DFT results

B2 ZrCu by PBE => density of states within about 0.2 eV of the Fermi level 1.418 states/eV per atom, mean Fermi velocity 2.832 10⁵ m/s
FePd (space group Pm-3m, no. 221), under 7.5 GPa by SCAN => density of states within about 0.2 eV of the Fermi level 0.968 states/eV per atom, spin polarisation near the Fermi level -77.15 %, largest spin moment on one atom 3.229 μB [experiment: FePd (CuAuI type, P4/mmm) at ambient pressure: ordered moment 2.85 μB (for Fe)]
GaInNAs (space group P3m1, no. 156), ε_[0001] = +2%, uniaxial by PBEsol => density of states within about 0.2 eV of the Fermi level 0.120 states/eV per atom, energy relative to the unstrained cell 3.339 meV/atom, uniaxial stress, positive in tension 3.065 GPa
Hf2SeTe3 (space group P3m1), on the lattice of Mo2SeTe3 by PBE+D3(BJ) => density of states within about 0.2 eV of the Fermi level 0.804 states/eV per atom